Calculated properties

compound & symmetry & system & theory & remark & result \\
\hline
Si-substituted Pca2₁ Hf$_{0.5}$Zr$_{0.5}$O$_2$, 6.25% of cation sites & - & stress-free, one Hf$_{15}$Zr$_{15}$Si$_2$O$_{64}$ SQS, monodomain, 1 = long axis, 3 = polarization direction with fluorite as the nonpolar reference & DFT (PBEsol) & not checked against measurements; uncertain, as one strain is very soft & piezo coefficient d33 -3.0 pm/V; piezo coefficient d31 -6.0 pm/V; piezo coefficient d32 -1.5 pm/V; piezo coefficient d15 -14.6 pm/V; piezo coefficient d24 11.5 pm/V \\
ZrPtGe & Pnma & geometry optimized at the r²SCAN level, axis convention b < a < c & LAK & its Fermi surface is small, so slight doping could change this greatly & areal ballistic conductance for transport normal to the (001) plane 0.0388 ×10¹⁵ S/m²; areal ballistic conductance for transport normal to the (100) plane 0.0350 ×10¹⁵ S/m²; areal ballistic conductance for transport normal to the (010) plane 0.0517 ×10¹⁵ S/m²; areal ballistic conductance for transport normal to the (110) plane 0.0489 ×10¹⁵ S/m²; areal ballistic conductance for transport normal to the (101) plane 0.0378 ×10¹⁵ S/m²; areal ballistic conductance for transport normal to the (011) plane 0.0493 ×10¹⁵ S/m² \\
gas-phase ligand-exchange reaction SiH$_2$Cl$_2$ + Zn(C$_2$H$_5$)$_2$ → SiH$_2$ClCH$_2$CH$_3$ + Zn(C$_2$H$_5$)Cl & - & - & ωB97M-V//ωB97X-D3(BJ) & - & ratio of the Eckart tunneling-corrected to the uncorrected rate constant for the highest TS at 100 °C 1; ratio of the Eckart tunneling-corrected to the uncorrected rate constant for the highest TS at 200 °C 1; ratio of the Eckart tunneling-corrected to the uncorrected rate constant for the highest TS at 300 °C 1; ratio of the Eckart tunneling-corrected to the uncorrected rate constant for the highest TS at 400 °C 1 \\
amorphous SiO2 with 4.1 OH per nm² & - & tetrakis(ethylmethylamido)hafnium adsorbed on a full inhibitor layer of trimethoxy(propyl)silane (bound by Si(nPr)(OMe)3 + H* → SiC5H13O2* + CH4O; 2.8 per nm²), less one molecule per cell,, 1.45 nm² cell & transition-state theory on optB88-vdW//r2SCAN+rVV10 & not checked against measurements; crowded by its periodic images; one patch of a glass that a learned potential made; the slab has a lower form; with estimated vibrations & E$_a$(molecular desorption, 250 °C) in the Arrhenius rate law 1.53 eV; log10 of the molecular desorption rate constant in s⁻¹ at 150 °C 2.2; log10 of the molecular desorption rate constant in s⁻¹ at 250 °C 5.7; log10 of the molecular desorption rate constant in s⁻¹ at 350 °C 8.1 \\
amorphous InGaZnO_x (In/Ga/Zn molar ratio 4/1/1) & - & In atom (bonded to 4 O and 1 H; to 5 O without the defect; 2.23 Å from the defect) at an O vacancy holding one H (charge +1; as H on metal; the missing O was bonded to 3 In and 1 Ga; nearest metals In at 2.1 Å, Ga at 2.2 Å, In at 2.3 Å, In at 2.7 Å and Zn at 3.0 Å) & r2SCAN meta-GGA & not checked against measurements; a learned potential made the glass; without the cell's charged background, about 0.2 eV higher per unit of positive charge; with the core hole its sign may differ & initial-state In 1s binding energy relative to the average for indium in the defect-free film 0.33 eV; In 1s BE shift (initial state only, same atom, defective minus pristine) 0.38 eV \\
gaseous TiF4(thf) & - & name: tetrafluoro(tetrahydrofuran)titanium & ωB97M-V//ωB97X-D3(BJ) & - & energy change on geometry relaxation after vertical ionization of the neutral (cation breaks into loosely associated fragments) -1.29 eV; anion relaxation energy (E$_{relaxed}$ − E$_{neutral}$ geometry) -0.99 eV \\
product complex of the gas-phase protolysis Rh(Me-amd)(CO)2 + HCl → RhCl(CO)2 + HMe-amd & - & singlet; HMe-amd: N,N'-dimethylacetamidine, Me-amd: N,N'-dimethylacetamidinate & ωB97X-D3(BJ) & - & r(Rh–N) of the scissile bond 2.10 Å; Mayer bond order (MBO) of the Rh–N bond cleaved during the reaction 0.34; r(H–Cl) of the scissile bond 2.44 Å; Mayer bond order (MBO) of the H–Cl bond cleaved during the reaction 0.08; Rh–Cl distance (bond formed in the reaction) 2.34 Å; Mayer bond order (MBO) of the Rh–Cl bond created during the reaction 0.72 \\
amorphous InGaZnO_x (In/Ga/Zn molar ratio 1/1/2) & - & O atom (neighbours Zn at 1.88 Å (which has 3 O), Zn at 2.02 Å (4 O), In at 2.18 Å (5 O), Zn at 2.19 Å (4 O); 2.6 Å from the defect) at an O vacancy (charge +1; the missing O was bonded to 2 In and 2 Zn; nearest metals In at 2.0 Å, Zn at 2.0 Å, In at 2.5 Å, Zn at 2.6 Å and Zn at 3.5 Å) & r2SCAN meta-GGA & a learned potential made the glass; this form is never the stable one in HSE06 & integrated s spin density within the atom's PAW sphere 0.003 electrons; p contribution to the atom's net spin in its projector augmented-wave (PAW) sphere 0.040 electrons \\
polar orthorhombic (Pca21) ZrO2 with Y on 6.25% of the cation sites and compensating vacancies on 1.56% of the O sites & - & (001) film at -3% biaxial strain, one quasi-random Zr30Y2O63 cell, uniform polarization reversal with oxygen crossing the cation planes, through Pbcm & r2SCAN meta-GGA & not checked against measurements & switching barrier E$_b$ 111.4 meV per formula unit; E$_{reversed}$ − E$_{initial}$ (dopants fixed in place) 2.0 meV per formula unit; switched charge density along c divided by two (P$_s$) 65.7 μC/cm2 \\
non-crystalline In-Ga oxide of metal composition In:Ga = 1:5 & - & O atom (bonded to 3 Ga; 1.78 Å from the defect) at interstitial H (charge +1; as a hydroxyl; nearest metals Ga at 2.3 Å, Ga at 2.6 Å, Ga at 2.6 Å, Ga at 2.7 Å and Ga at 2.9 Å) & r2SCAN meta-GGA & not checked against measurements; a learned potential made the glass; without the cell's charged background, about 0.2 eV higher per unit of positive charge; with the core hole its sign may differ & initial-state O 1s binding energy relative to the average for oxygen in the defect-free film 0.00 eV; O 1s BE shift (initial state only, same atom, defective minus pristine) 0.36 eV \\
cyclo[C(CH$_2$CH$_3$)(SiCl)CHCHCHCH]* on Ru/Si-terminated CsCl-type RuSi(110) & - & - & rev-vdW-DF2 & - & shortest adsorbate-to-substrate Si–Ru bond distance 2.44 Å; shortest bond from adsorbate Si to surface Si 2.58 Å; shortest adsorbate-to-substrate C–Ru bond distance 2.26 Å; max. C-C bond length (adsorbate) 1.57 Å; length of the C–Si bond in the adsorbed state 2.00 Å; length of the Si–Cl bond in the adsorbed state 2.11 Å \\
non-polar orthorhombic (Pbcn) HfO2 with Zr on 75% of the cation sites, with the dopants filling adjacent cation planes in turn, normal to the polar phase's a axis & - & stress-free, Zr24Hf8O64 cell & HSE06 on r2SCAN+rVV10 geometries & not checked against measurements & offset of the highest occupied level from that of the polar Pca2_1 phase, aligned at the anions -0.41 eV; conduction-band offset relative to the polar Pca21 phase (anion-aligned) 0.22 eV \\
the aqueous equilibrium [Cu(C2H3N3)(H2O)5]²⁺ + C2H3N3 ⇌ [Cu(C2H3N3)2(H2O)3]²⁺ + 2 H2O & - & ligand, in any protonation state: 1,2,4-triazole & r2SCAN-D4/SMD//B3LYP-D4 with no outer waters & the same calculation in ωB97M-V/SMD missed its lab check; the method's mean absolute error on like measurements is 8.8 log units & log10 K$_{assoc}$ at T = 25 °C 2.5 \\
AlH(N(CH$_3$)$_2$)2 adsorbate on the Al/Ni-terminated NiAl(110) slab & - & - & optB88-vdW//rev-vdW-DF2 & the same calculation in rev-vdW-DF2 missed its lab check on binding energies & free energy of adsorption with harmonic vibrational contributions at 200 °C and 10 Pa -1.10 eV; free energy of adsorption with harmonic vibrational contributions at 300 °C and 10 Pa -0.78 eV; free energy of adsorption with harmonic vibrational contributions at 400 °C and 10 Pa -0.48 eV \\
180-degree domain wall lying in (110) in ferroelectric Pca21 HfO$_2$ & - & with the tetragonal pattern reversed and the polar layers in register & DFT (PBEsol) & not checked against measurements & domain wall formation energy per unit area 165.7 mJ/m²; barrier for the whole domain wall to move one step, with oxygen crossing the cation plane 51.2 mJ/m²; polarization jump across the wall, with O passing through the cation plane 135.6 μC/cm2 \\
amorphous InGaZnO_x (In/Ga/Zn molar ratio 1/1/4) & - & H atom (neighbours Zn at 1.73 Å (which has 4 O), Zn at 2.02 Å (5 O); nearest O at 2.45 and 2.50 Å) with the most spin in its sphere at interstitial H (charge 0; as H on metal; nearest metals Zn at 1.7 Å, Zn at 2.0 Å, Zn at 3.0 Å, Zn at 3.2 Å and In at 3.3 Å) & r2SCAN meta-GGA & a learned potential made the glass; the structure isn't a minimum in HSE06; this form is never the stable one in HSE06 & integrated s spin density within the atom's PAW sphere 0.218 electrons \\
diamond cubic Si & Fd$\bar{3}$m & substitutional Ti atom, charge -1, spin 1/2, about D2d symmetry, nucleus: Si with 4 Si at 2.34 to 2.36 Å, 5.98 Å from the atom with the most spin, mean of 8 alike & r2SCAN on HSE06 geometries & sensitive to the k-mesh; the isotropic part lacks core polarization & A$_{iso}$(²⁹Si) 1.77 MHz; anisotropic HF interaction constant b for ²⁹Si (defined by A∥ = a + 2b) -0.38 MHz \\
m-ZrO$_2$($\bar{1}$11) (clean) & - & reaction Hf(NEtMe)4 → Hf(NEtMe)3* + NEtMe* (dissociative adsorption), slab model with a 1.33 nm² lateral cell & r2SCAN+rVV10 & a more strongly bound state lies off this path & zero-point energy correction to the adsorption energy before reaction -0.01 eV \\
[CrO$_2$F(OH)] (solvent: water) & - & tetrahedral configuration, multiplicity 1 & B3LYP-D4/C-PCM with no outer waters & - & interatomic distance between bonded chromium and fluorine atoms 1.740 Å; length of the terminal Cr–oxo bond 1.559 Å; Cr–O(hydroxo) bond length 1.725 Å \\
GaN & P6$_3$mc & I$_2$ stacking fault on (0001), free-hole density of 10×10²⁰ /cm³ & HSE06 on r2SCAN geometries & not checked against measurements & planar fault energy 70.5 mJ/m² \\
InGaZnO$_4$ in a low-density amorphous state at 4.75 g/cm³ & - & O atom (bonded to 1 In, 1 Ga and 1 Zn; 3.83 Å from the defect) at interstitial H (charge +1; as a hydroxyl; nearest metals Ga at 2.4 Å, Zn at 2.6 Å, Ga at 3.2 Å, In at 3.2 Å and Ga at 3.4 Å) & r2SCAN meta-GGA & such values missed their lab check; a learned potential made the glass; includes a lasting rearrangement of the glass & C_Q (e²qQ/h) of ¹⁷O 5.11 MHz; η$_Q$ 0.22 \\
the gas-phase dissociative electron attachment e⁻ + RhCl(CO)2 → RhCl(CO)⁻ + CO & - & - & B2GP-PLYP-D3(BJ)//ωB97X-D3(BJ) & not checked against measurements & reaction threshold energy from thermochemistry at 0 K -0.97 eV \\
bare NiSi(010), in the setting Pnma, whose b is the shortest axis & - & surface Ni atom (bonded to 5 Si, and to Cl and Ti of the adsorbate; 0.3 Å above the adsorbate-free surface's top heavy atom) beside reacted TiCl4 (split into Cl3Ti (on Ni and Si) and Cl (on Si)), coverage 0.89 per nm² & PBEsol ΔSCF on r2SCAN+rVV10 geometries & its lab check passed, but had no case like this; the thin slab distorts; the surface is metastable, as it has a lower form; its calibration, in a metal, may not carry over; other products may be lower & Ni 2p3/2 binding energy (referenced to the Fermi level, calibrated to one measured line) 852.77 eV \\
pseudomorphic Os on Ti(0001) & - & - & r2SCAN+rVV10 & - & equibiaxial mismatch strain ε$_{xx}$ = ε$_{yy}$ relative to the film's own hcp (0001) (tensile > 0) 7.2 % \\
gas-phase dissociative electron attachment e⁻ + Zr(NMe2)3 → Zr(NMe2)2 + NMe2⁻ & - & - & B2GP-PLYP-D3(BJ)//ωB97X-D3(BJ) & not checked against measurements; a ground state's spin is unsure & reaction threshold energy from thermochemistry at 0 K 3.55 eV \\
indium-doped wurtzite AlN, 8.33% of cation sites, column-ordered along the c direction & - & variable-cell relaxation to zero stress, Al$_{44}$In$_4$N$_{48}$ supercell & HSE06 hybrid DFT & the same calculation in r2SCAN+rVV10 missed its lab check & optical dielectric constant normal to the c-axis 4.30; ion-clamped dielectric constant parallel to c 4.48 \\
reaction Co(tmeda)Cl* → CoCl* + tmeda* on Al/Co-terminated CoAl(110) & - & tmeda: tetramethylethylenediamine & RPBE//rev-vdW-DF2 & this method puts whole depositions too far uphill; the program warned about an electronic state & reaction energy E$_{rxn}$, non-interacting separate adsorbates 0.12 eV \\
bixbyite In$_2$O$_3$ & - & vacancy–W defect pair (Va$_{In}$–W$_{In}$), global-minimum configuration found for each charge state & HSE06 hybrid DFT & not checked against measurements & lowest principal elastic dipole moment at charge 0 (positive sign: defect expands the lattice) -2.6 eV; intermediate eigenvalue of the elastic dipole tensor in charge state 0 (positive for lattice expansion) 1.2 eV; elastic dipole tensor, max. principal value (q = 0, > 0 for expansion) 2.4 eV \\
Si$_{0.5}$Ge$_{0.5}$(100) surface with OH bound to the Si atom and H to the Ge atom of each dimer, on alternating sides of the row & - & Mo atom (bonded to 2 O and 2 Cl, and to O of the surface) of intact adsorbed MoO2Cl2, at a coverage of 0.82/nm² & r2SCAN on r2SCAN+rVV10 geometries & one random arrangement of the alloy; at best metastable, as a reacted form is lower; less sure, as electrons probably drifted into a level that the hole pulls down & Bader charge on core-ionised Mo, counting the hole's positive charge 2.10 e; ΔN$_{Bader}$ of the adsorbate (core-hole state minus ground state, overestimates charge transfer) 0.73 \\
gas-phase reaction InH2(NEtMe) → InH2(NHMe) + C2H4 & - & - & CCSD(T)//PBE0-D3(BJ) & not checked against measurements & 298 K reaction enthalpy 76.3 kJ mol⁻¹ \\
Cu & Fm-3m & C-S pair (interstitial C and S on Cu's site), 108-site supercell, 4.03 Å apart, sharing 1 host neighbour, C beside 6 Cu & r2SCAN meta-GGA & - & relaxation volume difference ΔΩ$_{rel}$ (pair minus sum of isolated defects) 0.1 Å3; largest shift in position of any host atom 0.13 Å; net Bader charge of carbon -0.93 e; minimum C-Cu distance 1.90 Å; net Bader charge of sulfur -0.76 e; minimum S-Cu distance 2.48 Å \\
PF$_3$ adsorbed on Ni(111) & - & slab area 0.85 × 10⁻¹⁴ cm² per cell & r2SCAN+rVV10//rev-vdW-DF2 & not checked against measurements & integral adsorption energy per adsorbate at 1.2 nm⁻² (negative if bound) -1.75 eV; integral adsorption energy per adsorbate at 2.4 nm⁻² (negative if bound) -1.77 eV; integral adsorption energy per adsorbate at 3.5 nm⁻² (negative if bound) -1.79 eV; integral adsorption energy per adsorbate at 4.7 nm⁻² (negative if bound) -1.80 eV; integral adsorption energy per adsorbate at 5.9 nm⁻² (negative if bound) -1.42 eV \\